At the r2SCAN+U level, Mn₂O₃ in No. 148 shows a hole mass (in the ab plane) of 1.8 m_e and a hole mass (along c) of 2.0 m_e.
According to r2SCAN+U, PtMnO₄ in No. 14 has a hole mass (at 14° from [10−1]) of 2.2 m_e, a hole mass (at 14° from [101]) of 3.4 m_e and a hole mass (along b) of 4.5 m_e.
According to r2SCAN+rVV10, Ag8GeTe6 in P1 has a hole mass (at 4° from [101]) of 0.19 m_e, a hole mass (at 13° from [011]) of 0.47 m_e and a hole mass (at 12° from [110]) of 1.2 m_e.
According to r2SCAN+U+rVV10, Al₂MnBr₂Cl₆ in No. 12 has a hole mass (at 4° from [10−1]) of 23 m_e and a hole mass (along b) of 25 m_e.
According to r2SCAN, Ir₂BaP₂ in No. 154 has a hole mass (in the ab plane) of 0.69 m_e and a hole mass (along c) of 0.25 m_e.
According to r2SCAN+rVV10, CsMgNpTe3 in Cmcm has a hole mass (along a) of 0.25 m_e, a hole mass (along b) of 7.1 m_e and a hole mass (along c) of 28 m_e.
According to r2SCAN, MgB₂S₄O₁₆ in No. 15 has a hole mass (at 15° from the normal to the ab plane) of 16 m_e and a hole mass (at 15° from a) of 49 m_e.
At the r2SCAN level, BiTl₃F₆ in No. 12 shows a hole mass (at 2° from the normal to the ab plane) of 0.63 m_e, a hole mass (at 2° from a) of 0.74 m_e and a hole mass (along b) of 1.0 m_e.
At the r2SCAN+rVV10 level, C₅H₁₁Cl₂NO₂PtS in No. 1 shows a hole mass (at 4° from [1−10]) of 4.9 m_e, a hole mass (at 12° from [101]) of 16 m_e and a hole mass (at 6° from [11−1]) of 30 m_e.
According to r2SCAN+rVV10, GaRb₅Cl₆ in No. 12 has a hole mass (at 13° from [10−1]) of 5.6 m_e, a hole mass (at 13° from [101]) of 7.9 m_e and a hole mass (along b) of 39 m_e.
According to r2SCAN+rVV10, C₂₄H₂₈Nd₂O₂₆ in No. 2 has a hole mass (at 6° from a) of 7.6 m_e and a hole mass (at 13° from the normal to the ac plane) of 13 m_e.
According to r2SCAN+rVV10, Cs2Sr2SbP in P4mm has a hole mass (in the ab plane) of 1.9 m_e and a hole mass (along c) of 1.1 m_e.
At the r2SCAN level, Mo₄Li₂O₁₃ in No. 2 shows a hole mass (at 7° from a) of 2.4 m_e and a hole mass (at 13° from b) of 3.1 m_e.
According to r2SCAN, Ag₂P₇ in No. 12 has a hole mass (at 17° from the normal to the ab plane) of 0.53 m_e, a hole mass (along b) of 1.5 m_e and a hole mass (at 17° from a) of 2.6 m_e.
At the r2SCAN+U level, beta-Sr2CrO4 in Pna21 shows a hole mass (along b) of 7.5 m_e and a hole mass (along c) of 20 m_e.
According to r2SCAN, BaBiO₅N in No. 8 has a hole mass (at 2° from c) of 2.1 m_e, a hole mass (at 2° from the normal to the bc plane) of 2.5 m_e and a hole mass (along b) of 3.7 m_e.